Calculations on NbOI2 [C2] with rev-vdW-DF2 yield a mass density of 5.56 g/cm^3 and an E_compound − E_competing phases of -35 meV/atom.

With r2SCAN, we obtain for LaPt2Hg2 [I4/mmm] a mass density of 13.77 g/cm^3, an E_compound − E_competing phases of 84 meV/atom, an energy of cohesion of 3.89 eV atom⁻¹ and a total DOS at the Fermi energy of 0.49 per eV per atom.

Calculations on L21 InMnNi2 with r2SCAN yield a mass density of 8.71 g/cm^3, an E_compound − E_competing phases of 49 meV/atom, an energy of cohesion of 3.94 eV atom⁻¹ and a total DOS at the Fermi energy of 0.83 per eV per atom.

Calculations on AlCs2F6Rb [Fm-3m] with r2SCAN yield a mass density of 4.44 g/cm^3, an E_compound − E_competing phases of -20 meV/atom and an energy of cohesion of 4.54 eV atom⁻¹.

Calculations on YScB4 [Pmmm] with r2SCAN yield a mass density of 4.40 g/cm^3, an E_compound − E_competing phases of 30 meV/atom, an energy of cohesion of 6.22 eV atom⁻¹ and a total DOS at the Fermi energy of 0.30 per eV per atom.

With r2SCAN, we obtain for CoBeAl [I4mm] a mass density of 5.04 g/cm^3, an energy of cohesion of 4.36 eV atom⁻¹ and a total DOS at the Fermi energy of 0.321 per eV per atom.

Experiment gives Ga2O3 (R-3c) a density of 6.48 g/cm³ (α, 293 K). Experiment gives Ga2O3 (β, monoclinic, C2/m) a cohesive energy of 4.9031 eV per atom (0 K). Calculations on α-gallium oxide [R-3c] with r2SCAN yield a mass density of 6.46 g/cm^3, an E_compound − E_competing phases of 18 meV/atom and an energy of cohesion of 4.91 eV atom⁻¹.

Calculations on Li2Pd [I4/mcm] with r2SCAN yield a mass density of 4.05 g/cm^3, an E_compound − E_competing phases of 43 meV/atom and a total DOS at the Fermi energy of 0.25 per eV per atom.

Calculations on HfRhSb [P63mc] with r2SCAN yield a mass density of 11.39 g/cm^3, an E_compound − E_competing phases of 220 meV/atom, an energy of cohesion of 5.63 eV atom⁻¹ and a total DOS at the Fermi energy of 0.10 per eV per atom.

Calculations on IrPY [P63/mmc] with r2SCAN yield a mass density of 9.15 g/cm^3, an E_compound − E_competing phases of 41 meV/atom, an energy of cohesion of 6.20 eV atom⁻¹ and a total DOS at the Fermi energy of 0.57 per eV per atom.

Calculations on cesium lithium tungstate (CsLiWO4) [P63] (no spin) with r2SCAN yield a mass density of 4.72 g/cm^3 and an energy of cohesion of 5.50 eV atom⁻¹.

Calculations on La2O(CN2)2 [C2/c] with r²SCAN+rVV10 yield a mass density of 5.02 g/cm^3, an E_compound − E_competing phases of -19 meV/atom and an energy of cohesion of 6.62 eV atom⁻¹.

In the lab, OsPS (P21/c) shows a density of 9.24 g/cm³ (arsenopyrite type, 298 K, X-ray density). With r2SCAN, we obtain for OsPS [P21/c] a mass density of 9.23 g/cm^3 and an energy of cohesion of 5.39 eV atom⁻¹.

Calculations on KSScSe [P2/m] with r²SCAN+rVV10 yield a mass density of 3.34 g/cm^3, an E_compound − E_competing phases of 14 meV/atom and an energy of cohesion of 4.69 eV atom⁻¹.

Calculations on Ag3C6InN6 [P-31m] with r2SCAN yield a mass density of 3.15 g/cm^3, an E_compound − E_competing phases of 391 meV/atom and an energy of cohesion of 4.97 eV atom⁻¹.

Experiment gives PtAs2 (Pa-3) a density of 10.6 g/cm³ (sperrylite, natural mineral). With r2SCAN, we obtain for sperrylite (platinum diarsenide) a mass density of 10.56 g/cm^3, an E_compound − E_competing phases of -328 meV/atom and an energy of cohesion of 4.40 eV atom⁻¹.